First-principles data

DFT-HSE06 predicts that a fluorine dopant on an oxygen site neighboring a scandium dopant on a hafnium site (F(O)–Sc(Hf)) in o-hafnium(IV) oxide (Pca21, no. 29) has a metastable (-/0) CTL above the VBM of 5.80 eV, a metastable (-/0) CTL below the CBM of 0.29 eV, a metastable (2-/-) CTL above the VBM of 5.49 eV and a metastable (2-/-) CTL below the CBM of 0.59 eV.